Calculated properties

compound	symmetry	system	method	density of states within about 0.4 eV of the Fermi level [states/eV per atom]
Au12CuIn3	P4/mmm	-	WC	0.323
1T-TiTe2	P-3m1, trigonal	titanium-site antimony (SbTi), 1 in 9	r²SCAN+D3(BJ)	0.424